{"formula": "wurtzite Al0.67Sc0.33N:O with 12.5% anion-site substitution and 4.17% of cation sites vacant for charge compensation", "case": "zero pressure, single Al30Sc16N42O6 SQS realization, lowest switching path found with all atoms free to move independently, 48 f.u.", "xc": "r²SCAN+rVV10", "V‡ per cation site [Å³]": 23.23, "axial ratio c/a at the transition state": 1.524, "theoretical VBM–CBM gap (at the transition state) [eV]": 3.25}
{"formula": "amorphous multicomponent oxide with In, Ga and Zn cations in a mole ratio of 1:1:2", "case": "O atom (bonded to 4 Zn; 3.34 Å from the defect) at an O vacancy (charge 0; the missing O was bonded to 2 In and 2 Zn; nearest metals Zn at 1.7 Å, In at 1.8 Å, In at 2.5 Å, Zn at 2.6 Å and Zn at 3.5 Å)", "xc": "LAK on r²SCAN geometries", "remark": "such values missed their lab check; a learned potential made the glass", "¹⁷O QCC (C_Q) [MHz]": 1.44}
{"formula": "F_O in amorphous In-Ga-Zn-O (In:Ga:Zn = 1:3:2)", "case": "defect charge +1, fluoride anion with Ga–F and In–F bonds of 1.93 and 2.19 Å, respectively", "xc": "r2SCAN meta-GGA", "remark": "a learned potential made the glass", "ω_max of the defect (harmonic, host fixed) [cm⁻¹]": 405, "AIM charge q(F) of that atom [e]": -0.79}
{"formula": "the reaction iPr-amd* + NH3* → HiPr-amd* + NH2* on Co(0001)", "case": "HiPr-amd: N,N'-diisopropylacetamidine, iPr-amd: N,N'-diisopropylacetamidinate", "xc": "harmonic transition-state theory on r²SCAN+rVV10//rev-vdW-DF2", "remark": "the same calculation in rev-vdW-DF2 missed its lab check on barriers", "log10 of the forward rate coefficient in s⁻¹ per surface site at 200 °C, for unit coverages of the reactants": 2.3, "log10 of the forward rate coefficient in s⁻¹ per surface site at 300 °C, for unit coverages of the reactants": 4.0, "log10 of the forward rate coefficient in s⁻¹ per surface site at 400 °C, for unit coverages of the reactants": 5.1, "log₁₀(k_−1/s⁻¹), reverse step, per site with θ = 1 for each reacting adsorbate, T = 300 °C": 9.5}